According to HSE06, anhydrous zinc sulfate (space group C222<sub>1</sub>) has a calculated E<sub>g</sub>^dir of 6.70 eV, a volumetric mass density of 2.93 g/cc and an E<sub>compound</sub> − E<sub>competing</sub> phases of -62 meV atom⁻¹. As measured, ZnSO4 (zinkosite, Pnma) has a density of 3.883 g/cm³ (298 K).